* near-interface Si dangling bond with three C neighbours in SiO$_2$ on the polar 4H-SiC surfaces, 0.8 Å into the 4H-SiC from interface 1, the Si face, (0001), of 4H-SiC against SiO2, total charge +1, reaction: Si-F → bare Si + F in a nearby bond: r2SCAN (remark: one path at one site in one model; the bonds that change differ from those named; not checked against measurements) energy of the transition state relative to the neutral passivated site alone and a hole at the valence edge of 4H-SiC 1.89 eV, energy of the final state relative to the neutral passivated site alone and a hole at the valence edge of 4H-SiC -0.05 eV